* orthorhombic V₁₂Ge₃P [Pmmm]: r²SCAN density ρ 6.86 g/cc, E_hull (compound itself excluded from the hull) 8 meV/atom, cohesive energy (E_coh) 4.89 eV/atom, DOS at E_F 1.23 per eV per atom
* ThZr15O32 [P1]: PBE0 cell volume per atom 12.0 Å^3/atom
* orthorhombic V₅InC₂(013) slab [Immm]: r²SCAN surface energy per unit area 2.17 J/m²
* Ag2ZnAlF7 [Imma]: r2SCAN+rVV10 (remark: or more) largest principal effective mass of holes 50 m_0
* cubic MgNi₂(211) slab [Fd3̄m]: r2SCAN+rVV10 work function 4.25 eV
* YRh2Ge2 [I4/mmm]: r²SCAN formation energy -0.96 eV/atom
* tetragonal YZr₂N₃ [I4/mmm], single copper impurity atom: r²SCAN enthalpy of dissolution per Cu atom 1.61 eV, E_sol(Cu) at the solubility limit 1.61 eV, relaxation volume of the Cu solute 0.2 Å3, excess of the dissolution enthalpy at saturation over its element-referenced value 0.00 eV
* tetragonal Y₉Sb₅O₅ [P4/n]: r2SCAN+rVV10 cell volume per atom 22.4 Å^3/atom
* monoclinic YZn₈In₇Al₈O₃₂ [C2/m]: r2SCANh computed VBM–CBM gap 3.31 eV
* tetragonal V₄C [I4₁/amd]: r²SCAN formation energy -0.25 eV/atom
* cubic Mg₂₆SnSe₂₇ [Fm3̄m]: B3LYP density ρ 4.14 g/cc, E_hull (compound itself excluded from the hull) 135 meV/atom
* tetragonal Al₂BiP [I4̄2d], copper interstitial: the study of a defect (r2SCAN+rVV10, against HSE06's band edges) mid-gap defect formation energy in the most favourable chemical-potential limit 1.83 eV, midgap interstitial formation energy E_form relative to the elemental phase 1.24 eV
* verneite (Na₂Ca₃Al₂F₁₄): r2SCAN+rVV10 elongation of the Wulff shape 1, Wulff shape flatness 1, fraction of the Wulff shape covered by the predominant {hkl} family 46 %, area-weighted mean surface energy from the Wulff construction 0.79 J/m², E_f of a 5 nm nanoparticle -3.847 eV/atom, sphericity of the Wulff shape 0.971
* Mn5Si3-type Zr₅Si₃, boron interstitial: r²SCAN binding energy E_b of one inserted B atom 0.97 eV, effective volume of one added boron atom 4.0 Å3, change in total magnetic moment of the cell on adding one B atom 0.00 μ_B
* LuAG (Lu₃Al₅O₁₂): r²SCAN cell volume per atom 10.5 Å^3/atom
* tetragonal NbRh(112) slab [P4/mmm]: r²SCAN surface energy per unit area 2.49 J/m²
* trigonal BaTa₂O₆ [P3̄1m]: HSEsol total magnetic moment per atom 0.00 μB/atom
* BiSb3S6 [R3m]: r2SCAN+rVV10 shear modulus 22 GPa, Young modulus 56 GPa
* ZrNbC2 [R-3m]: r²SCAN cell volume per atom 12.1 Å^3/atom
* Ag6ZnSn [Amm2]: r²SCAN density ρ 9.76 g/cc, E_hull (compound itself excluded from the hull) 41 meV/atom, cohesive energy (E_coh) 2.72 eV/atom, DOS at E_F 0.27 per eV per atom
* tetragonal BiTh₃Te₂ [P4/mmm]: r2SCAN+rVV10 cell volume per atom 29.0 Å^3/atom
* tetragonal Hf₂MoTl [P4/mmm]: r²SCAN bulk modulus K 132 GPa
* monoclinic Ti₃NiSi₃(101̄) slab [C2/m], no spin: r²SCAN surface energy per unit area 2.21 J/m²
* Zn8Te7S [F-43m]: HSE06 N_v*K* for holes (HSE06) 2.0, hole mass m_h along the lowest-mass direction with the HSE06 hybrid functional 0.47 m_0, HSE06 hole effective mass along the heaviest direction 0.47 m_0, minimum same-k energy spacing between the topmost valence band and the next near the valence band maximum in HSE06 0.00 eV, assured valence-band Fermi surface complexity factor N_v*K* from HSE06 2.0, assured DOS mass m_d* for holes from HSE06 0.74 m_0
* cubic Fe₉Co₇ [Pm3̄m]: r²SCAN charge-current spin polarization P_j (majority spin positive) 89 %, smallest principal value of the plasma frequency tensor 6.38 eV, free-carrier plasma frequency along the direction where it is highest 6.38 eV, ρλ product 12.7 10⁻¹⁶ Ω m², ρ × λ (best axis) 12.7 10⁻¹⁶ Ω m², resistivity × electron MFP, worst axis 12.7 10⁻¹⁶ Ω m²
* rhombohedral Lu₆WO₁₂(0001) slab [R3̄]: r2SCAN+rVV10 E_vac − E_CBM (semilocal DFT) 3.24 eV, ionization energy (IE) calculated with a semilocal XC functional 6.24 eV
* monoclinic NaMn(SeO₄)₂ [C2/m]: r²SCAN total magnetic moment per atom 0.00 μB/atom
* monoclinic ordered CuAlTe₀.₅Se₁.₅ [C2]: the study of doping limits (r2SCAN+rVV10, against HSE06's band edges) n-type dopability limit below the conduction-band minimum (CBM) 1.13 eV, VBM-referenced Fermi energy at the hole-doping limit 0.00 eV
* pyrochlore La₂Ir₂O₇: PBEsol cell volume per atom 12.9 Å^3/atom
* Hf5Al2C3 [R-3m], (10-11) surface: r²SCAN surface energy per unit area 2.26 J/m²
* Zr2Rh5Ga [Pbam]: r²SCAN total magnetic moment per atom 0.00 μB/atom
* wolframite InTaO₄ [P2/c], start: r²SCAN: G0W0@r2SCAN minimum direct gap from r²SCAN-based G₀W₀ 5.90 eV, r2SCAN-based G0W0 direct–fundamental gap difference 0.20 eV